SevenNet-l3i5 (machine-learned potential) gives AgBiOSe (P4/nmm, tetragonal) a shear modulus (Hill average) of 20.57 GPa, a Young's modulus (Hill average) of 56.25 GPa, an elastic constant C11 of 116.7 GPa, an elastic constant C12 of 61.37 GPa, an elastic constant C13 of 49.03 GPa and an elastic constant C33 of 91.06 GPa.
vdW-DF-C09 predicts that ScPd<sub>2</sub>Ga<sub>4</sub> (R-3m, rhombohedral) (uniaxial strain ∥ [11-20]: +1%) has a density of states within about 0.2 eV of the Fermi level of 0.358 states/eV per atom.
optPBE-vdW predicts that Ta<sub>4</sub>C<sub>3</sub>P (R-3m, rhombohedral) has a formation energy of -0.6 eV/atom.
r²SCAN+rVV10 gives Sc4SeS2 (R-3m) a formation energy of -1.8 eV/atom.
r2SCAN predicts that Nb<sub>2</sub>Ni (I4/mcm, tetragonal) has a lattice constant a of 6.200 Å, a lattice constant c of 4.856 Å, a density of 8.700 g/cm³ and a mean distance to the nearest neighbour of 2.564 Å.
PET-OMat-S (machine-learned potential) predicts that L12-ordered Cu<sub>3</sub>Ag has a bulk modulus of 123 GPa.
MACE-MPA-0 (machine-learned potential) predicts that La<sub>5</sub>CoSn (P4/mmm, tetragonal) (biaxially strained by -2.4% in the (001) plane) has a volume of 29 Å³/atom.
LDA gives FeIrNi<sub>6</sub> (P4/mmm, tetragonal) an elastic constant C13 of 215.3 GPa, an elastic constant C33 of 332.3 GPa, an elastic constant C44 of 149.9 GPa, a largest spin moment on one atom of 2.750 μB, an orbital moment of the most magnetic element of 0.049 μB and a Poisson's ratio (Hill average) of 0.320.
r2SCAN predicts that NbCu<sub>8</sub> (I4/mmm, tetragonal) has a reflectance at 589 nm of 48.67 %, a refractive index at 589 nm of 3.089, an extinction coefficient at 589 nm of 2.711, a refractive index at 193 nm of 1.098 and an extinction coefficient at 193 nm of 2.003.
r2SCAN gives HfTi2N (Cmmm) a formation energy of -1.1 eV/atom.
PBEsol gives Mn<sub>3</sub>NbFe<sub>2</sub> (P4/mmm, tetragonal) a formation energy of 0.1 eV/atom.
HSE12+SOC predicts that C<sub>4</sub>H<sub>12</sub>Br<sub>6</sub>O<sub>4</sub>Ta<sub>2</sub> (P-1, triclinic) (pressure: 0.5 GPa) has a computed smallest direct gap of 3.938 eV.
PBEsol+D3(BJ) gives SrCaMgPAs (Cmc2<sub>1</sub>, orthorhombic) (biaxially strained by +3.6% in the (100) plane) an electron effective mass of 0.15 m_e.
HSE06 gives beta′-TaRu (uniaxial strain ∥ [001]: +1.5%) a density of states within about 0.2 eV of the Fermi level of 0.625 states/eV per atom and a mean Fermi velocity of 7.469 10⁵ m/s.
vdW-DF-C09 gives Pd<sub>5</sub>Ag<sub>2</sub>Se (I4mm, tetragonal) a volume of 16 Å³/atom.
SCAN gives Rb<sub>2</sub>CuRhF<sub>6</sub> (Fm-3m, cubic) (remark: doubtful) a hole mass (harmonic mean over directions) of 1.558 m_e.
r2SCAN gives HgMnSeTe (P-4m2, tetragonal) (remark: not the ground state; doubtful: the gap is so narrow that the bands may be crossed or inverted) a computed band gap of 0.1 eV.
r2SCAN gives Na<sub>2</sub>SnTe<sub>3</sub> (Cmc2<sub>1</sub>, orthorhombic) a formation energy of -0.7 eV/atom.
r2SCAN gives TiPd<sub>2</sub>Ag<sub>4</sub> (C2/m, monoclinic) a mean distance from the Ag site to its 12 nearest neighbours of 2.864 Å.
r2SCAN predicts that Ni<sub>2</sub>SiO<sub>4</sub> (Fd-3m, cubic) (uniaxial strain ∥ [111]: -0.5%) has a magnetic moment of 0.6 μB/atom.
HSE03+SOC predicts that Mo<sub>3</sub>W<sub>5</sub> (Im-3m, cubic) has a computed band gap of 0.0 eV.
r2SCAN gives Zr6IrBiSb (P-62m) a formation energy of -0.7 eV/atom.
LDA predicts that VSnO2 (R-3m) has a magnetic moment of 0.5 μB/atom.
rev-vdW-DF2 predicts that HfNiGa (P-62m, hexagonal) (biaxially strained by -3% in the (0001) plane) has a density of states within about 0.2 eV of the Fermi level of 0.497 states/eV per atom.